adsorbate-free (010) face of NiSi (Miller indices referred to the Pnma cell with b shortest), reaction Ru(tmm)(CO)3 → Ru(tmm)(CO)2* + CO* (Ru(tmm)(CO)3 = tricarbonyl(trimethylenemethane)ruthenium) at a full inhibitor layer of aniline (bound by aniline → C6H6N* + H*; 2.7 per nm²), less one molecule per cell,, at a gas pressure of 10 Pa, in a 1.13 nm² simulation cell / transition-state theory on r2SCAN+rVV10 (remark: not checked against measurements; from a constrained structure, not a true saddle; other bonds change too; the product can fall back, so it assumes a further step that takes 1 s; the slab has a lower form; the top may be a constrained point on the way into the layer; with estimated vibrations) / base-10 logarithm of the per-site net rate in s⁻¹ at 150 °C, assuming no competing reactions -2.6 / base-10 logarithm of the per-site net rate in s⁻¹ at 250 °C, assuming no competing reactions -2.5 / base-10 logarithm of the per-site net rate in s⁻¹ at 350 °C, assuming no competing reactions -3.3